Simulation summary

Within LAK, triclinic Na3Cu3P2Se4S4 in P1 (remark: doubtful: it includes the strain energy of another functional's geometry) is found to have a Na3Cu3P2S8–Na3Cu3P2Se8 mixing energy (P1 endmembers as reference) of 2.304 meV/atom.

A neutral Zn vacancy (site 3 of 4) in AgCu4Zn8 in C2/m (26-atom cell, from the pure elements) was studied in r2SCAN+D4 (remark: doubtful), where its formation energy E_f equals 1.32 eV.

trigonal CaSn2Te3 in P-3m1 was studied in r2SCAN+rVV10, where its average volume per atom equals 32.2 Å³/atom.

Within HSEsol, a (0 1 0)-oriented surface of monoclinic In2Ga2As3Sb in Cm (6.3 Å thick film) is found to have a theoretical bandgap of 0.77 eV.

Within PBEsol, orthorhombic Fe5Al6 in Immm is found to have a density of states within about 0.4 eV of the Fermi energy of 0.881 states/eV per atom, a spin polarization near the Fermi level of -42.86 % and a largest local magnetic moment (spin contribution) of 1.770 Bohr magnetons.

Within PET-OMat-S (machine-learned potential), a neutral Hg self-interstitial in tetragonal BeCdHg6Se8 in P-42m (supercell size: 32 atoms, reference: pure elements) is found to have a formation energy E_f of 1.54 eV.

Within optB88-vdW, a neutral As vacancy in orthorhombic GaAl2As2Sb in Imm2 (supercell size: 30 atoms, reference: pure elements) (remark: doubtful: it includes the strain energy of another functional's geometry) is found to have a formation energy E_f of 3.42 eV.

Within PBEsol, trigonal In2Ga4As3Sb3 in P31m is found to have an average volume per atom of 27.3 Å³/atom.

Within WC, a neutral Na vacancy in a sheet of NaAlP2Se6 (40-atom cell) is found to have a theoretical largest eigenvalue gap in the neighborhood of the Fermi level of 2.175 eV and a theoretical occupied-unoccupied gap of 0.000 eV.

trigonal MoZnInF6 in P312 was studied in HSE06, where its average volume per atom equals 17.7 Å³/atom.

Within PBEsol, tetragonal ZrTi3PdAu in I4/mmm is found to have an average volume per atom of 17.0 Å³/atom.

Within PBEsol, C16N8H48BrCl3 in P1 (remark: doubtful: the cell isn't fully relaxed) is found to have a VRH shear modulus G of 5.23 GPa, a Young's modulus (Voigt–Reuss–Hill average) of 13.39 GPa, a maximum phonon frequency at Γ (simulation cell) of 3223 cm^-1, a C4N2H12Br–C4N2H12Cl mixing energy (P21/c endmembers as reference) of 0.186 meV/atom, an isotropic Poisson ratio (VRH) of 0.279 and a polycrystalline longitudinal elastic wave velocity v_l of 3.546 km s⁻¹.

Within HSE06, Sn replacing vanadium (site 2 of 2) in orthorhombic HfV2MoO10 in Pmn2_1 (site fraction 1/4) (remark: doubtful) is found to have a theoretical largest eigenvalue gap in the neighborhood of the Fermi level of 1.979 eV.

A (1 0 0)-oriented surface of tetragonal BaAl2S4 (barium thioaluminate) in P4/nbm (7.7 Å thick film) was studied in SevenNet-l3i5+D3(BJ) (machine-learned potential), where its surface energy equals 0.33 J/m^2.

The (001) surface of Pd5S2 in C2/c (10.7 Å film) was studied in HSE06 (remark: doubtful: it includes the strain energy of another functional's geometry), where its surface energy equals 0.67 J/m^2.

Within HSE06, a (1 0 0)-oriented surface of monoclinic Pd2Au8Ag in C2/m (14.0 Å thick film) is found to have a theoretical bandgap of 0.00 eV.